Calculated properties

monoclinic Eu2Mg3H10 (C2/m) / r2SCAN / hole effective mass along [010]: 5.9 m₀ / mh* (4° from c): 6.2 m₀ / hole effective mass mh* at 4° from the (100) normal: 16 m₀
monoclinic AgCuIn2Te2Se2 (C2) / r2SCAN+rVV10 / hole effective mass at 2° from the a axis: 0.43 m₀ / hole effective mass along [010]: 0.71 m₀ / hole mass 2° off the ab-plane normal: 1.3 m₀
tetragonal Tl2Ac2Ti3O10 (I4/mmm) / r2SCAN+rVV10 / basal-plane hole effective mass: 0.71 m₀
monoclinic Pb2CdO2F2 (C2/m) / r2SCAN+rVV10 / hole mass along an axis tilted 10° from [10−1]: 2.1 m₀ / hole effective mass along [010]: 4.6 m₀ / hole mass along an axis tilted 20° from [101]: 8.7 m₀
monoclinic CsGeClF2 (P21/m) / r2SCAN+rVV10 / hole effective mass along a: 0.41 m₀ / hole effective mass along [010]: 4.3 m₀
tetragonal Cu2InGaSe4 (I-42m) / r2SCAN / basal-plane hole effective mass: 0.62 m₀ / hole effective mass along the c axis: 0.71 m₀
triclinic C14H26MgO20S2 (P-1) / r2SCAN+rVV10 / mh* (2° from b): 2.3 m₀
tetragonal Zn4AsPI2 (I-4) / r2SCAN+rVV10 / basal-plane hole effective mass: 0.53 m₀ / hole effective mass along the c axis: 0.76 m₀
monoclinic Fe3Br8 (C2/m) / r2SCAN+U+rVV10 / hole effective mass along [010]: 1.0 m₀ / hole mass along an axis tilted 14° from [101]: 2.5 m₀ / hole mass along an axis tilted 25° from [10−1]: 30 m₀
wolframite-type ScNbO4 / r2SCAN / hole mass 9° off the ab-plane normal: 2.4 m₀ / hole effective mass along [010]: 3.1 m₀ / hole effective mass at 9° from the a axis: 5.5 m₀
trigonal InAlVCl6 (P-31c) / r2SCAN+U+rVV10 / basal-plane hole effective mass: 30 m₀ / hole effective mass along the c axis: 8.7 m₀
orthorhombic Co2O(AsO4) (Pnnm) / r2SCAN+U / hole effective mass along [010]: 0.42 m₀ / hole effective mass along the c axis: 6.4 m₀ / hole effective mass along a: 44 m₀